Crystal  Space group  Case  Functional  Remark  Result
rock-salt YAs  Fm-3m  neutral As vacancy, As-rich  r2SCAN meta-GGA  -  formation enthalpy 3.64 eV
WGd2O6  P212121, #19  -  r2SCAN+rVV10  -  incompressibility 146 GPa
AlPt8  I4/mmm, #139  (411) face  r2SCAN meta-GGA  -  surface energy 1.85 J/m2
Hf3O  R-3c  (10-11) surface  r2SCAN meta-GGA  -  workfunction 3.23 eV
YAlO3  Pnma  (121) surface  DFT (PBEsol)  -  surface energy 1.58 J/m2
Co2TiGe  Fm-3m  (110) surface  RPBE  -  hydrogen adsorption energy calculated with the RPBE functional -0.67 eV; sulfur adsorption energy calculated with the RPBE functional -2.576 eV; hydrogen adsorption energy minus sulfur adsorption energy calculated with the RPBE functional 1.91 eV
SrPd2Sb2  P4/nmm  -  r2SCAN+rVV10  -  net magnetic moment μ 0.00 μ_B/atom
Mg2B2O5  P-1  -  r2SCAN meta-GGA  -  net magnetic moment μ 0.00 μ_B/atom
CdC6O4N10H8  C2/c, #15  -  r2SCAN+rVV10  -  volumetric mass density 2.23 g/cm³; formation energy ΔE_cp relative to the most competing phases 219 meV per atom; atomisation energy per atom 4.62 eV/atom
PdY3  Pnma, #62  -  r2SCAN+rVV10  -  highest magnetic moment on any atom 0.07 μ_B; magnetisation μ_0M 0.07 T; magnitude of the spin polarisation of the Fermi-level density of states 8 %
SnNb2  I4/mmm, #139  -  r2SCAN meta-GGA  -  elastic shear modulus 85 GPa; Young's modulus 216 GPa
ReCd15Hg16O16Se16  P1, #1  -  r2SCAN meta-GGA  -  volumetric mass density 7.85 g/cm³; formation energy ΔE_cp relative to the most competing phases 190 meV per atom; atomisation energy per atom 2.42 eV/atom; Fermi-level density of states 0.05 per eV per atom
Cs2GeTe4  Pnma, #62  (101) face  r2SCAN meta-GGA  -  r2SCAN molecular adsorption energy of CH4 -0.10 eV
CuAuAl2O4  P-6m2  -  DD-r2SCANH with spin-orbit coupling  -  minimum direct energy gap less the fundamental gap with the dielectric-dependent hybrid DD-r²SCANH 0.51 eV
Al3Mn  Cmcm, #63  (001) face  r2SCAN meta-GGA  on (001), C next to Al, H to Al and Mn  kinetic barrier to dissociative adsorption of CH4 gas with the r2SCAN meta-GGA 1.535 eV; CH4 dissociation TS energy (r2SCAN) 1.54 eV
Lu3Ge4  Cmcm  -  r2SCAN meta-GGA  -  net magnetic moment μ 0.00 μ_B/atom